* Zn2SSe [P-4m2], +0.8% biaxial strain parallel to (001): PBEsol static dielectric constant 9.8